According to r2SCAN+rVV10, GaAlY<sub>6</sub>CN [F-43m] has a density of electronic states g(E) within roughly 0.4 eV on either side of the Fermi level of 0.284 states/eV per atom.
According to DFT (LDA), Ta<sub>2</sub>Zr<sub>2</sub>SiGe [Imma] has a density of electronic states g(E) within roughly 0.4 eV on either side of the Fermi level of 0.490 states/eV per atom.
At the DFT-PBEsol level, PtRuNi2Si2 [P4mm] shows a density of electronic states g(E) within roughly 0.4 eV on either side of the Fermi level of 0.735 states/eV per atom.
According to r2SCAN+SOC, In<sub>2</sub>Pt [Fm-3m] (remark: doubtful) has a density of electronic states g(E) within roughly 0.4 eV on either side of the Fermi level of 0.329 states/eV per atom.
At the r2SCAN+D4 level, HgO<sub>2</sub> [Pa-3] shows a density of electronic states g(E) within roughly 0.4 eV on either side of the Fermi level of 0.225 states/eV per atom.
According to HISS+SOC, AgTi<sub>3</sub>N<sub>2</sub> [P6<sub>3</sub>/mmc] (remark: doubtful: the average over energy may be far from the value at the Fermi level itself, and can even change the other way) has a density of electronic states g(E) within roughly 0.4 eV on either side of the Fermi level of 0.424 states/eV per atom.
According to DFT-PBEsol, MoCuO<sub>4</sub>-III (biaxially strained by -1.5% in the (010) plane) (remark: not the ground state; doubtful: two programs disagree under PBEsol) has a density of electronic states g(E) within roughly 0.4 eV on either side of the Fermi level of 0.248 states/eV per atom.
At the DFT-r2SCAN level, AgIrCa<sub>2</sub>N [P4/mmm] shows a density of electronic states g(E) within roughly 0.4 eV on either side of the Fermi level of 0.368 states/eV per atom and a Γ-point frequency of the computational cell's topmost phonon branch of 901.7 cm-1.
According to DFT-PBEsol, A15 AuV<sub>3</sub> [Pm-3n] has a density of electronic states g(E) within roughly 0.4 eV on either side of the Fermi level of 1.397 states/eV per atom, a Hill shear modulus of 76.16 GPa, a Hill Young's modulus E<sub>H</sub> of 204.1 GPa, a C11 of 381.8 GPa, a C12 of 127.2 GPa and a C44 of 53.28 GPa.
At the vdW-DF-cx level, Ga<sub>3</sub>Co<sub>2</sub>Mn [P4/mmm] shows a density of electronic states g(E) within roughly 0.4 eV on either side of the Fermi level of 0.531 states/eV per atom, a spin polarisation in the vicinity of the Fermi level of -10.38 % and a maximum local spin moment of 2.392 μ_B.
At the DFT-r2SCAN level, Ta2Nb4Mo5W [Cm] shows a density of electronic states g(E) within roughly 0.4 eV on either side of the Fermi level of 0.723 states/eV per atom, a Γ-point frequency of the computational cell's topmost phonon branch of 266.0 cm-1 and a ΔE<sub>mix</sub> vs. P2/m TaNb<sub>2</sub>Mo<sub>3</sub> and P2/m TaNb<sub>2</sub>W<sub>3</sub> of -0.066 meV per atom.
At the r2SCAN+SOC level, RuLaGe [P4/nmm] shows a density of electronic states g(E) within roughly 0.4 eV on either side of the Fermi level of 0.675 states/eV per atom.
According to DFT-PBEsol, CsCl-type AuY has a density of electronic states g(E) within roughly 0.4 eV on either side of the Fermi level of 0.688 states/eV per atom, a Hill shear modulus of 34.06 GPa, a Hill Young's modulus E<sub>H</sub> of 91.39 GPa, a C11 of 135.2 GPa, a C12 of 76.61 GPa and a C44 of 37.68 GPa.
At the DFT-r2SCAN level, InCu<sub>2</sub>O<sub>4</sub> [I4<sub>1</sub>/a] shows a density of electronic states g(E) within roughly 0.4 eV on either side of the Fermi level of 0.267 states/eV per atom, a spin polarisation in the vicinity of the Fermi level of 84.87 % and a maximum local spin moment of 0.332 μ_B.
At the DFT (LDA) level, Hg<sub>6</sub>S<sub>3</sub>SeTe<sub>2</sub> [C2/m] shows a density of electronic states g(E) within roughly 0.4 eV on either side of the Fermi level of 0.415 states/eV per atom.
According to DFT-PBEsol, InCo<sub>2</sub>Y<sub>2</sub> [Immm] has a density of electronic states g(E) within roughly 0.4 eV on either side of the Fermi level of 0.870 states/eV per atom, a spin polarisation in the vicinity of the Fermi level of -3.60 %, a Γ-point frequency of the computational cell's topmost phonon branch of 261.9 cm-1 and a maximum local spin moment of 0.279 μ_B.
At the optB86b-vdW level, LuCo2Ge2 [Fmmm] shows a density of electronic states g(E) within roughly 0.4 eV on either side of the Fermi level of 0.663 states/eV per atom.
At the DFT-r2SCAN level, Sr2Ca2Ru4SiGe3 [I4mm] (+0.8% biaxial strain in the (001) plane) shows a density of electronic states g(E) within roughly 0.4 eV on either side of the Fermi level of 0.377 states/eV per atom, a ΔE vs. the undeformed cell of 1.417 meV per atom and an average in-plane normal stress (+ tensile, − compressive) of 1.345 GPa.
At the BEEF-vdW level, Co<sub>3</sub>Rh<sub>2</sub> [I4/mmm] shows a density of electronic states g(E) within roughly 0.4 eV on either side of the Fermi level of 1.353 states/eV per atom, a spin polarisation in the vicinity of the Fermi level of -25.83 % and a maximum local spin moment of 1.699 μ_B.
At the DFT-HSE06 level, PbAlHf<sub>4</sub> [I422] shows a density of electronic states g(E) within roughly 0.4 eV on either side of the Fermi level of 0.451 states/eV per atom.
According to DFT-HSE06, ordered Sn<sub>0.25</sub>Si<sub>0.75</sub>Pb [Amm2] has a density of electronic states g(E) within roughly 0.4 eV on either side of the Fermi level of 0.330 states/eV per atom.
According to DFT-r2SCAN, Mo<sub>2</sub>Ti<sub>3</sub>Ge<sub>3</sub>C<sub>8</sub> [P3m1] has a density of electronic states g(E) within roughly 0.4 eV on either side of the Fermi level of 0.316 states/eV per atom.
According to DFT (LDA), In<sub>3</sub>Zr<sub>6</sub>CAs<sub>2</sub> [Cm] has a density of electronic states g(E) within roughly 0.4 eV on either side of the Fermi level of 0.497 states/eV per atom.
At the vdW-DF3-opt1 level, Al<sub>3</sub>PdSr<sub>2</sub> [P-6m2] shows a density of electronic states g(E) within roughly 0.4 eV on either side of the Fermi level of 0.625 states/eV per atom.